Simulation summary

Crystal; Symmetry; System; Functional; Remark; Result
ordered Ta0.5Nb0.5W3; P4/mmm, tetragonal; +3% biaxial strain parallel to (001), zero out-of-plane strain; PBEsol; doubtful: the k-mesh, or the interpolation on it, may be too coarse; DOS within ~0.2 eV of E_F 0.383 states/eV per atom
CsHgScCl6; P312, trigonal; -; PET-OMat-S (machine-learned potential); -; lowest optical-branch frequency at the BZ center (negative for an imaginary mode) 33.42 cm⁻¹